Relaxed structures from a DFT study of these cases:
- interstitial O in Al8Mo3 (C2/m)
- interstitial O next to a vacancy of Al in Al8Mo3 (C2/m)
- interstitial O next to a vacancy of Mo in Al8Mo3 (C2/m)

They can include metastable forms and reference structures, such as a clean host or a free molecule. Learned potentials proposed many of the starting structures, and made any amorphous part.

A periodic cell (Al160Mo60O), relaxed in r2SCAN:
221
Lattice="-6.4852 9.0841 9.8463 6.4852 9.0841 -9.8463 -11.8624 9.0841 -9.8419" pbc="T T T"
Mo -6.903 18.168 -16.337
Al -5.027 16.359 -15.171
Al -7.614 16.35 -14.352
Al -7.614 19.986 -14.352
Al -3.026 14.532 -14.349
Mo -1.181 12.72 -13.203
Mo -5.759 14.538 -13.198
Mo -5.759 18.168 -13.201
Al -3.875 12.719 -12.577
Al -8.459 14.535 -12.573
Al -3.87 16.354 -12.575
Al -8.464 18.168 -12.577
Al -8.459 21.802 -12.573
Al -1.996 10.903 -11.616
Al -6.568 12.721 -11.614
Al -1.987 14.537 -11.611
Al -6.574 16.353 -11.611
Al -6.574 19.984 -11.611
Al -4.605 10.902 -10.73
Al -9.185 12.714 -10.727
Al -0.031 12.721 -10.732
Al -4.606 14.537 -10.732
Al -9.196 16.349 -10.73
Al -4.608 18.168 -10.732
Al -9.196 19.987 -10.73
Al -9.185 23.622 -10.727
Mo -2.693 9.084 -9.845
Mo -7.248 10.911 -9.84
Mo 1.862 10.911 -9.842
Mo -2.69 12.721 -9.845
Mo -7.274 14.536 -9.844
Mo -2.688 16.353 -9.842
Mo -7.278 18.168 -9.845
Mo -7.274 21.8 -9.844
Mo -11.65 9.084 -9.736
Al -5.349 9.084 -8.955
Al -0.784 10.908 -8.958
Al -5.354 12.72 -8.956
Al -9.946 14.526 -8.955
Al -0.772 14.534 -8.959
Al -5.361 16.351 -8.958
Al -9.948 18.168 -8.957
Al -5.361 19.985 -8.958
Al -9.946 21.81 -8.955
Al 3.696 9.084 -8.865
Al -9.9 10.903 -8.939
Al -9.9 25.433 -8.939
Al -7.965 9.084 -8.066
Al 1.124 9.084 -8.089
Al -3.393 10.903 -8.075
Al -7.971 12.72 -8.073
Al 1.19 12.718 -8.077
Al -12.57 14.524 -8.078
Al -3.396 14.536 -8.08
Al -7.984 16.351 -8.079
Al -12.568 18.168 -8.076
Al -3.402 18.168 -8.087
Al -7.984 19.985 -8.079
Al -12.57 21.812 -8.078
Al -7.971 23.617 -8.073
Al -12.518 10.906 -8.028
Al -12.518 25.43 -8.028
Al 3.075 7.249 -7.088
Al -6.082 7.264 -7.11
Al -10.629 9.084 -7.132
Al -1.514 9.084 -7.106
Al -6.082 10.904 -7.11
Al 3.075 10.919 -7.088
Al -10.664 12.719 -7.095
Al -1.507 12.719 -7.112
Al -6.092 14.536 -7.113
Al -10.682 16.348 -7.114
Al -1.506 16.346 -7.122
Al -6.098 18.168 -7.117
Al -10.682 19.988 -7.114
Al -6.092 21.801 -7.113
Al -10.664 23.617 -7.095
Mo -8.764 7.257 -6.466
Mo 0.376 7.263 -6.485
Mo -4.197 9.084 -6.484
Mo -8.764 10.911 -6.466
Mo 0.376 10.905 -6.485
Mo -13.375 12.721 -6.476
Mo -4.2 12.722 -6.488
Mo -8.789 14.537 -6.488
Mo 0.385 14.533 -6.496
Mo -13.377 16.349 -6.49
Mo -4.206 16.353 -6.491
Mo -8.795 18.168 -6.493
Mo -13.377 19.987 -6.49
Mo -4.206 19.983 -6.491
Mo -8.789 21.799 -6.488
Mo -13.375 23.616 -6.476
Al -2.371 18.168 -5.375
Al 2.236 5.439 -5.326
Al -6.934 5.454 -5.333
Al -2.346 7.265 -5.33
Al -6.922 9.084 -5.328
Al 2.231 9.084 -5.336
Al -11.512 10.894 -5.325
Al -2.346 10.904 -5.33
Al -6.934 12.715 -5.333
Al 2.236 12.729 -5.326
Al -11.524 14.536 -5.331
Al -2.357 14.527 -5.339
Al -6.944 16.35 -5.339
Al -11.523 18.168 -5.336
Al -6.944 19.986 -5.339
Al -11.524 21.8 -5.331
Al -0.342 5.45 -4.509
Al -4.921 7.267 -4.507
Al -9.5 9.084 -4.508
Al -0.345 9.084 -4.503
Al -4.921 10.901 -4.507
Al -9.511 12.72 -4.503
Al -0.342 12.719 -4.509
Al -14.099 14.537 -4.505
Al -4.936 14.528 -4.514
Al -0.32 16.297 -4.54
Al -9.521 16.351 -4.512
Al -14.097 18.168 -4.507
Al -4.947 18.168 -4.523
Al -9.52 19.985 -4.512
Al -14.099 21.799 -4.505
Al -4.936 21.809 -4.514
Mo 1.518 3.629 -3.354
Mo -3.074 5.448 -3.353
Mo 1.512 7.264 -3.351
Mo 1.512 10.905 -3.351
Mo -12.244 12.714 -3.352
Mo -3.074 12.72 -3.353
Mo -7.666 14.532 -3.356
Mo 1.518 14.539 -3.354
Mo -3.086 16.344 -3.368
Mo -12.244 16.351 -3.353
Mo -7.668 18.168 -3.359
Mo -12.244 19.985 -3.353
Mo -3.086 19.993 -3.368
Mo -7.656 7.269 -3.347
Mo -3.069 9.084 -3.349
Mo -7.656 10.899 -3.347
Al -1.203 18.168 -2.937
Al -1.181 3.631 -2.735
Al -5.777 5.457 -2.733
Al -1.185 7.261 -2.724
Al -5.767 9.084 -2.728
Al -10.355 10.898 -2.729
Al -1.185 10.907 -2.724
Al -5.777 12.712 -2.733
Al -10.36 14.533 -2.73
Al -1.181 14.537 -2.735
Al -5.796 16.343 -2.74
Al -14.937 16.356 -2.724
Al -10.361 18.168 -2.732
Al -14.937 19.98 -2.724
Al -5.796 19.994 -2.74
Al 0.722 1.807 -1.76
Al -3.923 3.638 -1.782
Al 0.703 5.441 -1.762
Al -3.882 7.265 -1.764
Al -8.467 9.084 -1.762
Al 0.7 9.084 -1.766
Al -3.882 10.903 -1.764
Al -8.472 12.715 -1.765
Al 0.703 12.727 -1.762
Al -13.053 14.531 -1.767
Al -3.923 14.53 -1.782
Al -8.481 16.35 -1.77
Al 0.722 16.361 -1.76
Al -13.053 18.168 -1.761
Al -3.965 18.168 -1.815
Al -1.975 1.833 -0.937
Al -1.927 5.431 -0.884
Al -6.503 7.267 -0.884
Al -1.919 9.084 -0.885
Al -6.503 10.901 -0.884
Al -11.092 12.715 -0.886
Al -1.927 12.737 -0.884
Al -6.517 14.532 -0.886
Al -1.975 16.335 -0.937
Al -11.09 16.35 -0.883
Al -15.647 18.168 -0.859
Al -6.53 18.168 -0.886
O -1.799 18.168 -0.563
Mo -0.01 3.61 -0.002
Mo -4.589 5.448 0.002
Mo -0.003 7.261 0
Mo -4.585 9.084 0.004
Mo -9.173 10.899 0.004
Mo -0.003 10.907 0
Mo -4.589 12.72 0.002
Mo -9.176 14.532 0.001
Mo -0.01 14.558 -0.002
Mo -13.733 16.341 0.007
Mo -4.623 16.341 0.004
Al -2.666 3.599 0.893
Al -2.668 7.263 0.886
Al -7.255 9.084 0.891
Al -2.668 10.905 0.886
Al -7.257 12.718 0.887
Al -11.839 14.532 0.89
Al -2.666 14.569 0.893
Al -7.269 16.344 0.889
Al -5.287 7.268 1.769
Al -5.287 10.901 1.769
Al -9.881 12.717 1.766
Al -5.295 14.534 1.77
Al -9.879 16.35 1.771
Al -3.401 5.445 2.725
Al -3.4 9.084 2.729
Al -7.991 10.906 2.724
Al -3.401 12.723 2.725
Al -7.992 14.533 2.734
Mo -6.104 9.084 3.359
Mo -6.1 12.719 3.351
Mo -10.685 14.53 3.359
Al -4.233 7.269 4.512
Al -4.233 10.9 4.512
Al -8.842 12.725 4.508
Al -6.805 10.955 5.306
Mo -4.971 9.084 6.494

A periodic cell (Al160Mo60O), relaxed in r2SCAN:
221
Lattice="-6.4852 9.0841 9.8463 6.4852 9.0841 -9.8463 -11.8624 9.0841 -9.8419" pbc="T T T"
Mo -6.893 18.168 -16.344
Al -5.036 16.352 -15.18
Al -3.028 14.541 -14.355
Al -7.615 16.353 -14.358
Al -7.615 19.983 -14.358
Mo -1.174 12.724 -13.196
Mo -5.755 14.539 -13.198
Mo -5.757 18.168 -13.201
Al -3.865 12.725 -12.575
Al -8.455 14.539 -12.576
Al -3.869 16.354 -12.58
Al -8.458 18.168 -12.58
Al -8.455 21.797 -12.576
Al -1.988 10.905 -11.611
Al -6.557 12.724 -11.606
Al -1.986 14.542 -11.609
Al -6.574 16.354 -11.614
Al -6.574 19.982 -11.614
Al -4.599 10.904 -10.729
Al -9.182 12.726 -10.726
Al -0.023 12.726 -10.724
Al -4.602 14.54 -10.73
Al -9.194 16.355 -10.731
Al -4.607 18.168 -10.732
Al -9.194 19.981 -10.731
Al -9.182 23.61 -10.726
Mo -2.687 9.084 -9.842
Mo -7.269 10.903 -9.844
Mo 1.896 10.902 -9.847
Mo -2.685 12.724 -9.838
Mo -7.276 14.537 -9.844
Mo -2.681 16.357 -9.831
Mo -7.278 18.168 -9.843
Mo -7.276 21.8 -9.844
Al -5.353 9.084 -8.956
Al 3.806 9.084 -8.968
Al -9.94 10.897 -8.959
Al -0.771 10.901 -8.955
Al -5.357 12.719 -8.956
Al -9.946 14.537 -8.955
Al -0.769 14.543 -8.952
Al -5.369 16.351 -8.959
Al -9.948 18.168 -8.955
Al -5.369 19.985 -8.959
Al -9.946 21.799 -8.955
Al -9.94 25.439 -8.959
Al -7.968 9.084 -8.074
Al 1.191 9.084 -8.076
Al -12.56 10.896 -8.083
Al -3.392 10.901 -8.074
Al -7.978 12.717 -8.075
Al 1.192 12.719 -8.076
Al -12.56 14.534 -8.072
Al -3.403 14.535 -8.078
Al -7.988 16.351 -8.077
Al -12.555 18.168 -8.061
Al -3.423 18.168 -8.093
Al -7.988 19.986 -8.077
Al -12.56 21.802 -8.072
Al -7.978 23.619 -8.075
Al -12.56 25.44 -8.083
Al -6.092 7.269 -7.111
Al 3.08 7.268 -7.117
Al -10.677 9.084 -7.106
Al -1.507 9.084 -7.108
Al -6.092 10.9 -7.111
Al 3.08 10.9 -7.117
Al -10.679 12.712 -7.112
Al -1.508 12.715 -7.119
Al -6.103 14.531 -7.112
Al -1.521 16.349 -7.112
Al -10.681 16.351 -7.108
Al -6.115 18.168 -7.117
Al -10.681 19.986 -7.108
Al -6.103 21.806 -7.112
Al -10.679 23.624 -7.112
Mo -8.793 7.27 -6.493
Mo 0.38 7.263 -6.487
Mo -4.204 9.084 -6.488
Mo -8.793 10.898 -6.493
Mo 0.38 10.905 -6.487
Mo -13.376 12.713 -6.493
Mo -4.209 12.72 -6.489
Mo -8.797 14.532 -6.489
Mo 0.379 14.544 -6.477
Mo -13.383 16.346 -6.48
Mo -4.223 16.355 -6.491
Mo -8.797 18.168 -6.488
Mo -13.383 19.99 -6.48
Mo -4.223 19.981 -6.491
Mo -8.797 21.804 -6.489
Mo -13.376 23.624 -6.493
Al -2.529 18.168 -5.369
Al -6.939 5.457 -5.333
Al 2.24 5.452 -5.336
Al -2.348 7.264 -5.332
Al -6.933 9.084 -5.332
Al 2.237 9.084 -5.337
Al -11.522 10.9 -5.333
Al -2.348 10.904 -5.332
Al -6.939 12.711 -5.333
Al 2.24 12.716 -5.336
Al -11.511 14.528 -5.333
Al -2.386 14.503 -5.337
Al -6.95 16.342 -5.335
Al -11.513 18.168 -5.327
Al -6.95 19.994 -5.335
Al -11.511 21.809 -5.333
Al -0.347 5.441 -4.503
Al -4.927 7.269 -4.509
Al -9.512 9.084 -4.51
Al -0.342 9.084 -4.51
Al -4.927 10.899 -4.509
Al -9.513 12.711 -4.509
Al -0.347 12.727 -4.503
Al -14.076 14.51 -4.506
Al -4.949 14.528 -4.509
Al -0.401 16.183 -4.506
Al -9.518 16.349 -4.505
Al -14.079 18.168 -4.487
Al -5.002 18.168 -4.489
Al -9.518 19.987 -4.505
Al -14.076 21.826 -4.506
Al -4.949 21.809 -4.509
Mo 1.51 3.627 -3.358
Mo -7.656 7.27 -3.352
Mo 1.516 7.265 -3.357
Mo -3.069 9.084 -3.353
Mo -7.656 10.898 -3.352
Mo 1.516 10.903 -3.357
Mo -12.241 12.713 -3.352
Mo 1.51 14.541 -3.358
Mo -12.229 16.343 -3.35
Mo -3.082 16.333 -3.353
Mo -7.658 18.168 -3.352
Mo -12.229 19.993 -3.35
Mo -3.082 20.003 -3.353
Mo -3.074 5.451 -3.347
Mo -3.074 12.717 -3.347
Mo -7.659 14.528 -3.349
Al -1.193 3.655 -2.671
Al -5.772 5.457 -2.729
Al -1.183 7.267 -2.733
Al -5.769 9.084 -2.733
Al -10.355 10.898 -2.734
Al -1.183 10.901 -2.733
Al -5.772 12.712 -2.729
Al -10.35 14.527 -2.729
Al -1.193 14.513 -2.671
Al -14.908 16.33 -2.72
Al -5.784 16.337 -2.719
Al -10.35 18.168 -2.727
Al -1.285 18.168 -2.71
Al -14.908 20.006 -2.72
Al -5.784 19.999 -2.719
Al 0.763 1.817 -1.753
Al -3.896 3.642 -1.76
Al 0.708 5.457 -1.764
Al -3.887 7.271 -1.767
Al -8.474 9.084 -1.768
Al 0.702 9.084 -1.771
Al -3.887 10.897 -1.767
Al -8.472 12.71 -1.763
Al 0.708 12.711 -1.764
Al -13.043 14.528 -1.76
Al -3.896 14.526 -1.76
Al -8.473 16.347 -1.764
Al 0.763 16.351 -1.753
Al -13.039 18.168 -1.767
Al -3.935 18.168 -1.789
Al -1.917 1.82 -0.89
Al -1.922 5.47 -0.873
Al -6.499 7.272 -0.882
Al -1.914 9.084 -0.888
Al -6.499 10.896 -0.882
Al -11.087 12.712 -0.883
Al -1.922 12.698 -0.873
Al -6.508 14.526 -0.878
Al -11.084 16.348 -0.883
Al -1.917 16.348 -0.89
Al -15.643 18.168 -0.89
Al -6.514 18.168 -0.882
Mo -0.001 3.632 -0.009
Mo -4.585 5.459 0.009
Mo 0 7.27 0.003
Mo -4.581 9.084 0.005
Mo -9.166 10.895 0.015
Mo 0 10.898 0.003
Mo -4.585 12.71 0.009
Mo -9.171 14.528 0.009
Mo -0.001 14.536 -0.009
Mo -13.754 16.349 0.002
Mo -4.589 16.351 -0.001
Al -2.669 3.626 0.883
Al -2.671 7.28 0.895
Al -7.247 9.084 0.896
Al -2.671 10.888 0.895
Al -7.255 12.71 0.895
Al -11.843 14.533 0.89
Al -2.669 14.542 0.883
Al -7.256 16.351 0.891
Al -5.294 7.277 1.784
Al -5.294 10.892 1.784
Al -9.889 12.717 1.768
Al -5.293 14.533 1.77
Al -9.877 16.352 1.772
Al -3.394 5.433 2.704
Al -8.006 10.903 2.734
Al -3.394 12.735 2.704
Al -7.993 14.537 2.727
Al -3.392 9.084 2.758
Mo -6.071 9.084 3.435
Mo -6.106 12.709 3.37
Mo -10.694 14.533 3.358
Al -4.192 7.179 4.508
Al -4.192 10.99 4.508
Al -8.871 12.749 4.51
Al -6.886 11.069 5.34
O -6.742 9.084 5.515
Mo -4.84 9.084 6.437
Mo -6.492 9.084 9.802

A periodic cell (Al159Mo60O), relaxed in r2SCAN:
220
Lattice="-6.4852 9.0841 9.8463 6.4852 9.0841 -9.8463 -11.8624 9.0841 -9.8419" pbc="T T T"
Mo -6.877 18.149 -16.352
Al -5.032 16.351 -15.195
Al -3.024 14.54 -14.36
Al -7.607 16.351 -14.375
Al -7.608 19.966 -14.376
Mo -1.178 12.727 -13.193
Mo -5.756 14.541 -13.2
Mo -5.756 18.162 -13.2
Al -3.873 12.728 -12.58
Al -8.457 14.54 -12.587
Al -3.872 16.351 -12.582
Al -8.457 18.163 -12.587
Al -8.442 21.785 -12.583
Al -1.988 10.909 -11.606
Al -6.569 12.726 -11.616
Al -1.986 14.539 -11.603
Al -6.576 16.351 -11.614
Al -6.569 19.976 -11.616
Al -4.604 10.905 -10.732
Al -9.184 12.727 -10.732
Al -0.021 12.727 -10.718
Al -4.605 14.539 -10.728
Al -9.194 16.351 -10.734
Al -4.605 18.164 -10.728
Al -9.184 19.976 -10.732
Al -9.161 23.599 -10.721
Mo 1.892 10.887 -9.863
Mo -11.801 9.128 -9.847
Mo -2.698 9.086 -9.848
Mo -7.26 10.909 -9.842
Mo -2.686 12.722 -9.831
Mo -7.271 14.537 -9.839
Mo -2.685 16.351 -9.825
Mo -7.271 18.166 -9.839
Mo -7.26 21.794 -9.842
Mo -11.801 23.575 -9.847
Al 3.868 8.889 -9.126
Al -5.35 9.081 -8.957
Al -9.944 10.902 -8.959
Al -0.763 10.88 -8.967
Al -5.359 12.713 -8.96
Al -9.949 14.533 -8.958
Al -9.949 18.169 -8.958
Al -5.359 19.99 -8.96
Al -9.944 21.8 -8.959
Al -9.922 25.435 -8.965
Al -0.775 14.554 -8.939
Al -5.354 16.351 -8.944
Al -7.976 9.084 -8.079
Al 1.217 9.08 -8.074
Al -12.586 10.885 -8.1
Al -3.39 10.89 -8.08
Al -7.99 12.714 -8.081
Al 1.207 12.705 -8.076
Al -12.565 14.53 -8.079
Al -3.419 14.536 -8.071
Al -7.991 16.351 -8.081
Al -12.565 18.173 -8.079
Al -3.419 18.166 -8.071
Al -7.99 19.988 -8.081
Al -12.586 21.818 -8.1
Al -7.976 23.619 -8.079
Al -12.518 25.435 -8.128
Al 3.108 10.844 -7.19
Al -1.488 12.692 -7.157
Al -6.084 7.267 -7.11
Al 3.093 7.267 -7.149
Al -10.668 9.084 -7.131
Al -1.503 9.085 -7.104
Al -6.094 10.892 -7.116
Al -10.683 12.708 -7.117
Al -6.101 14.522 -7.121
Al -10.682 16.351 -7.115
Al -6.101 18.18 -7.121
Al -10.683 19.994 -7.117
Al -6.094 21.81 -7.116
Al -10.668 23.619 -7.131
Al -1.497 16.351 -7.03
Mo -8.775 7.267 -6.485
Mo 0.38 7.267 -6.485
Mo -4.199 9.086 -6.481
Mo -8.785 10.9 -6.487
Mo 0.385 10.899 -6.487
Mo -13.376 12.703 -6.501
Mo -4.207 12.703 -6.493
Mo -8.795 14.534 -6.493
Mo 0.386 14.536 -6.471
Mo -13.377 16.351 -6.492
Mo -8.795 18.168 -6.493
Mo -13.376 19.999 -6.501
Mo -4.207 20 -6.493
Mo -8.785 21.803 -6.487
Mo -13.362 23.638 -6.506
Mo -4.211 16.351 -6.43
Al 2.245 5.457 -5.35
Al 2.245 9.078 -5.35
Al 2.254 12.676 -5.357
Al -2.403 14.393 -5.386
Al -2.403 18.309 -5.386
Al -6.933 5.453 -5.329
Al -2.346 7.267 -5.331
Al -6.933 9.081 -5.329
Al -11.522 10.883 -5.344
Al -2.34 10.919 -5.326
Al -6.957 12.69 -5.331
Al -11.522 14.527 -5.339
Al -6.985 16.351 -5.341
Al -11.522 18.176 -5.339
Al -6.957 20.013 -5.331
Al -11.522 21.82 -5.344
Al -0.337 5.443 -4.509
Al -4.925 7.267 -4.505
Al -9.509 9.079 -4.513
Al -0.337 9.092 -4.509
Al -4.93 10.91 -4.504
Al -9.527 12.708 -4.511
Al -0.329 12.766 -4.473
Al -5.012 14.445 -4.511
Al -14.087 14.514 -4.505
Al -9.542 16.351 -4.504
Al -0.108 16.351 -4.528
Al -14.087 18.188 -4.505
Al -5.012 18.257 -4.511
Al -9.527 19.994 -4.511
Al -14.093 21.821 -4.53
Al -4.93 21.793 -4.504
Mo -3.359 16.351 -3.659
Mo 1.521 3.636 -3.363
Mo 1.515 7.267 -3.36
Mo 1.521 10.899 -3.363
Mo -12.242 12.707 -3.358
Mo -7.694 14.514 -3.368
Mo 1.567 14.524 -3.356
Mo -12.239 16.351 -3.358
Mo -7.694 18.189 -3.368
Mo -12.242 19.996 -3.358
Mo -3.071 5.439 -3.35
Mo -7.655 7.267 -3.344
Mo -3.071 9.095 -3.35
Mo -7.663 10.892 -3.347
Mo -3.076 12.761 -3.345
Mo -3.076 19.942 -3.345
O -1.349 16.351 -3.105
Al -1.183 3.613 -2.723
Al -5.769 5.447 -2.726
Al -1.184 7.267 -2.736
Al -5.769 9.087 -2.726
Al -10.358 10.891 -2.734
Al -1.183 10.922 -2.723
Al -5.786 12.71 -2.691
Al -10.363 14.525 -2.73
Al -14.909 16.351 -2.716
Al -5.836 16.351 -2.749
Al -10.363 18.178 -2.73
Al -14.927 20.002 -2.737
Al -5.786 19.993 -2.691
Al -1.15 14.574 -2.577
Al -1.15 18.129 -2.577
Al 0.742 1.83 -1.762
Al -3.878 3.618 -1.762
Al 0.705 5.45 -1.774
Al -3.88 7.267 -1.766
Al -8.472 9.08 -1.756
Al 0.705 9.084 -1.774
Al -3.878 10.916 -1.762
Al -8.473 12.709 -1.759
Al 0.742 12.705 -1.762
Al -13.047 14.528 -1.768
Al -3.89 14.625 -1.781
Al -8.49 16.351 -1.781
Al -3.89 18.077 -1.781
Al -13.047 18.174 -1.768
Al 0.806 16.351 -1.676
Al -1.929 1.785 -0.867
Al -1.915 5.448 -0.891
Al -6.5 7.267 -0.881
Al -1.915 9.087 -0.891
Al -6.506 10.891 -0.871
Al -11.089 12.713 -0.886
Al -1.929 12.75 -0.867
Al -6.521 14.55 -0.893
Al -11.091 16.351 -0.887
Al -15.646 18.187 -0.874
Al -6.521 18.153 -0.893
Mo 0.001 3.639 -0.005
Mo -4.586 5.452 0.008
Mo 0 7.267 -0.004
Mo -4.586 9.083 0.008
Mo -9.171 10.897 0.016
Mo 0.001 10.895 -0.005
Mo -4.594 12.732 -0.017
Mo -9.183 14.532 -0.002
Mo -13.736 16.351 0.004
Mo -4.691 16.351 0.01
Al -2.617 14.729 0.721
Al -2.669 3.63 0.873
Al -2.666 7.267 0.884
Al -7.261 9.065 0.907
Al -2.669 10.905 0.873
Al -7.248 12.739 0.879
Al -11.836 14.537 0.889
Al -7.264 16.351 0.891
Al -5.273 7.267 1.787
Al -5.278 10.913 1.77
Al -9.876 12.729 1.767
Al -5.268 14.539 1.773
Al -9.869 16.351 1.776
Al -3.391 5.433 2.724
Al -3.391 9.102 2.724
Al -7.974 10.927 2.689
Al -3.377 12.775 2.657
Al -7.988 14.533 2.742
Mo -6.099 9.083 3.376
Mo -6.1 12.719 3.36
Mo -10.684 14.533 3.365
Al -4.135 7.267 4.512
Al -4.231 10.942 4.49
Al -8.825 12.7 4.52
Al -6.814 10.853 5.374
Mo -4.918 9.095 6.491

A periodic cell (Al159Mo60O), relaxed in r2SCAN:
220
Lattice="-6.4852 9.0841 9.8463 6.4852 9.0841 -9.8463 -11.8624 9.0841 -9.8419" pbc="T T T"
Mo -6.899 18.176 -16.333
Al -5.041 16.352 -15.181
Al -3.026 14.534 -14.357
Al -7.62 16.352 -14.359
Al -7.628 20.001 -14.365
Mo -1.177 12.715 -13.208
Mo -5.765 14.532 -13.205
Mo -5.766 18.172 -13.207
Al -3.869 12.72 -12.579
Al -8.461 14.53 -12.586
Al -3.87 16.351 -12.582
Al -8.461 18.173 -12.587
Al -8.461 21.81 -12.572
Al -1.974 10.905 -11.607
Al -6.571 12.719 -11.614
Al -1.962 14.538 -11.608
Al -6.571 16.352 -11.619
Al -6.572 19.987 -11.617
Al -4.599 10.908 -10.73
Al -9.196 12.721 -10.734
Al -0.014 12.735 -10.726
Al -4.603 14.534 -10.74
Al -9.196 16.351 -10.743
Al -4.602 18.167 -10.74
Al -9.194 19.987 -10.738
Al -9.196 23.604 -10.712
Mo -2.688 16.346 -9.853
Mo -7.275 18.169 -9.85
Mo -2.687 9.084 -9.843
Mo -7.275 10.906 -9.841
Mo 1.892 10.909 -9.838
Mo -2.69 12.718 -9.847
Mo -7.277 14.535 -9.85
Mo -7.272 21.799 -9.843
Al -5.354 9.086 -8.953
Al 3.807 9.096 -8.951
Al -0.764 10.917 -8.96
Al -5.361 12.721 -8.961
Al -9.949 14.538 -8.963
Al -0.716 14.606 -8.95
Al -5.362 16.35 -8.967
Al -9.941 18.169 -8.967
Al -5.354 19.979 -8.961
Al -9.945 21.795 -8.951
Al -9.953 10.915 -8.946
Al -9.947 25.437 -8.943
Al -7.979 9.089 -8.071
Al 1.191 9.099 -8.075
Al -12.583 10.92 -8.071
Al -3.395 10.903 -8.081
Al -7.982 12.723 -8.076
Al 1.184 12.807 -8.075
Al -3.4 14.531 -8.094
Al -12.586 14.551 -8.094
Al -7.98 16.352 -8.082
Al -12.563 18.171 -8.098
Al -3.397 18.163 -8.097
Al -7.976 19.982 -8.078
Al -12.572 21.796 -8.077
Al -7.974 23.616 -8.073
Al -12.575 25.438 -8.068
Al -6.085 7.266 -7.109
Al 3.079 7.267 -7.118
Al -10.684 9.092 -7.107
Al -1.501 9.094 -7.116
Al -6.092 10.904 -7.111
Al 3.068 10.93 -7.123
Al -10.69 12.73 -7.114
Al -1.522 12.729 -7.146
Al -6.096 14.535 -7.115
Al -1.572 16.346 -7.138
Al -10.675 16.354 -7.125
Al -6.091 18.166 -7.114
Al -10.675 19.983 -7.115
Al -6.085 21.795 -7.111
Al -10.679 23.616 -7.108
Mo -8.79 7.268 -6.492
Mo 0.387 7.264 -6.495
Mo -4.2 9.086 -6.495
Mo -8.793 10.907 -6.489
Mo 0.38 10.935 -6.498
Mo -13.39 12.742 -6.494
Mo -4.209 12.721 -6.492
Mo -8.79 14.539 -6.49
Mo 0.333 14.614 -6.459
Mo -4.202 16.348 -6.492
Mo -13.35 16.37 -6.492
Mo -8.787 18.167 -6.49
Mo -13.366 19.982 -6.495
Mo -4.197 19.97 -6.491
Mo -8.787 21.799 -6.49
Mo -13.381 23.613 -6.486
Al 2.236 12.77 -5.359
Al -6.933 5.445 -5.334
Al 2.242 5.438 -5.344
Al -2.34 7.265 -5.342
Al -6.936 9.085 -5.333
Al 2.239 9.095 -5.346
Al -11.534 10.915 -5.338
Al -2.348 10.919 -5.34
Al -6.938 12.719 -5.332
Al -11.521 14.543 -5.34
Al -2.362 14.52 -5.326
Al -6.939 16.349 -5.331
Al -11.505 18.169 -5.34
Al -2.364 18.16 -5.321
Al -6.934 19.981 -5.332
Al -11.524 21.796 -5.336
Al -0.338 5.44 -4.522
Al -4.919 7.265 -4.515
Al -9.515 9.086 -4.511
Al -0.34 9.091 -4.523
Al -4.926 10.9 -4.512
Al -9.515 12.719 -4.511
Al -0.342 12.751 -4.529
Al -14.08 14.534 -4.508
Al -4.934 14.534 -4.502
Al -9.513 16.351 -4.508
Al -14.052 18.197 -4.499
Al -4.935 18.164 -4.501
Al -9.509 19.986 -4.509
Al -14.105 21.789 -4.516
Al -4.917 21.796 -4.514
Al -0.368 16.359 -4.433
Mo 1.516 3.619 -3.368
Mo -3.06 5.445 -3.383
Mo -7.663 7.265 -3.371
Mo 1.516 7.267 -3.37
Mo -3.063 9.085 -3.381
Mo -7.663 10.898 -3.359
Mo 1.516 10.917 -3.37
Mo -12.252 12.727 -3.356
Mo -3.08 12.72 -3.353
Mo -7.66 14.531 -3.35
Mo -7.658 18.167 -3.351
Mo -12.244 19.982 -3.352
Mo -3.075 19.977 -3.355
Mo 1.516 14.556 -3.337
Mo -12.239 16.355 -3.342
Mo -3.077 16.351 -3.34
Al -1.181 3.617 -2.759
Al -1.183 10.915 -2.756
Al -5.765 5.448 -2.737
Al -1.181 7.267 -2.747
Al -5.765 9.081 -2.733
Al -10.355 10.898 -2.734
Al -5.776 12.708 -2.723
Al -10.353 14.533 -2.728
Al -1.198 14.527 -2.706
Al -5.774 16.348 -2.719
Al -10.35 18.169 -2.727
Al -1.2 18.179 -2.693
Al -14.945 19.984 -2.719
Al -5.773 19.99 -2.724
Al -14.911 16.356 -2.617
Al 0.697 1.823 -1.762
Al -3.882 3.641 -1.772
Al 0.699 5.446 -1.786
Al -3.866 7.265 -1.765
Al -8.444 9.074 -1.758
Al 0.702 9.091 -1.787
Al -3.885 10.892 -1.772
Al -8.46 12.708 -1.759
Al 0.702 12.721 -1.769
Al -3.893 14.528 -1.755
Al -8.462 16.349 -1.759
Al -3.89 18.173 -1.753
Al -13.035 14.529 -1.748
Al 0.709 16.353 -1.726
Al -13.032 18.178 -1.745
Al -1.929 1.84 -0.873
Al -1.917 5.44 -0.91
Al -6.45 7.26 -0.898
Al -1.912 9.097 -0.914
Al -6.498 10.874 -0.875
Al -11.083 12.709 -0.885
Al -1.923 12.708 -0.884
Al -6.505 14.524 -0.875
Al -1.928 16.35 -0.869
Al -11.082 16.35 -0.88
Al -15.682 18.19 -0.86
Al -6.504 18.173 -0.878
Mo -4.576 5.426 -0.059
Mo -4.568 9.103 -0.055
Mo -0.007 0.009 0.01
Mo 0.002 3.639 -0.004
Mo 0.009 7.271 -0.019
Mo -9.169 10.892 0.002
Mo 0.008 10.906 -0.011
Mo -4.59 12.708 0.01
Mo -9.171 14.528 0.005
Mo -0.005 14.532 0.009
Mo -4.591 16.35 0.01
Mo -13.761 16.353 0.006
Al -2.71 7.285 0.816
Al -2.697 3.67 0.898
Al -7.179 8.983 0.899
Al -2.677 10.894 0.875
Al -7.245 12.69 0.892
Al -11.835 14.528 0.894
Al -2.677 14.523 0.896
Al -7.251 16.349 0.893
Al -5.3 10.802 1.766
Al -9.868 12.705 1.77
Al -5.293 14.515 1.772
Al -9.87 16.349 1.771
Al -3.492 5.633 2.647
Al -3.39 9.036 2.652
Al -7.977 10.849 2.711
Al -3.41 12.688 2.727
Al -7.982 14.519 2.732
O -4.797 7.09 3.187
Mo -6.073 8.934 3.36
Mo -6.095 12.671 3.351
Mo -10.681 14.526 3.35
Al -4.236 10.845 4.499
Al -8.82 12.684 4.502
Al -4.048 7.315 4.782
Al -6.811 10.842 5.313
Mo -4.969 9.07 6.517
